Simulation summary

Q: What does r2SCAN with half a core hole give for an O atom (neighbours Zn at 1.93 Å (which has 5 O), Zn at 1.96 Å (4 O), Zn at 2.13 Å (4 O), In at 2.36 Å (6 O)) in amorphous-phase InGaZnO<sub>4</sub> (melt-quench model no. 8, without defects, 1 eV smearing, energy calibration from the experimental ZnO peak position) (remark: not checked against measurements; a learned potential made the glass)?
A: The peak cross-section of the O K-edge absorption (1st of 3 peaks) is 1.22 Mb, the peak cross-section of the O K-edge absorption (2nd of 3 peaks) is 0.81 Mb and the peak cross-section of the O K-edge absorption (3rd of 3 peaks) is 0.67 Mb.